When W on Hf's site next to interstitial O in HfZrO4 (space group Pc) (polar orthorhombic phase, Hf and Zr in alternate (001) planes, charge -1, spin 1/2, about C1 symmetry, nucleus: Zr with 7 O at 2.05 to 2.28 Å, 3.48 Å from the atom with the most spin) is calculated with HSE06 (remark: hardly checked against measurements for such a metal; the isotropic part lacks core polarization), the axial ⁹¹Zr hyperfine coupling b (A∥ = a + 2b) is -0.92 MHz.